ZnHfO3 [R3c] by DFT (PBEsol) -> mean electron mass 0.39 m_e
Mo3IrCuAl3 [P3m1], +2% biaxial strain in the (0001) plane by DFT (PBEsol) -> volume 15.9 Å³/atom
molybdenum gallium boride MoGa2B2 [Imm2], at the lattice parameters of MoAl2B2 by DFT-LDA (remark: doubtful) -> density of states within about 0.2 eV of the Fermi level 0.054 states/eV per atom
CrMoCN [P-6m2], at 2 GPa by DFT (PBEsol) -> lattice constant a 2.762 Å, lattice constant c 10.82 Å, density 8.083 g/cm³, mean distance to the nearest neighbour 2.053 Å, shortest distance from C to its first shell of neighbours 2.026 Å, longest distance from C to its first shell of neighbours 2.155 Å
niobium vanadium molybdenum sulfide NbVMo2S8 [P-6m2] by DFT-LDA -> density of states within about 0.4 eV of the Fermi level 0.388 states/eV per atom, spin polarisation near the Fermi level -3.36 %, largest spin moment on one atom 0.266 μB
hafnium nickel germanide HfNiGe [F-43m] by HSE06 hybrid DFT -> theoretical band gap 0.75 eV
ordered Ge0.75Si0.25 [P-6m2], uniaxial strain ε = +2% along [0001] by GFN1-xTB (tight binding) -> volume 24.0 Å³/atom
cubic HfO2 [Fm-3m] by DFT (PBE) -> mean electron mass 0.85 m_e
PbBaAsI [Pmm2] by DFT-LDA (remark: doubtful: the gap is so narrow that the bands may be crossed or inverted) -> theoretical smallest direct gap 0.753 eV
rutile NiF2 by DFT (PBEsol) (remark: without LO-TO splitting) -> top optical phonon 494 cm-1
AuAgSn3 [C2] by PBE+D3(BJ) (remark: doubtful: it includes the strain energy of another functional's geometry) -> energy of formation -0.04 eV/atom
CuSnO3 [R32] by MACE-MPA-0 (machine-learned potential) -> lowest optical phonon at the zone centre (negative if imaginary) 90.42 cm⁻¹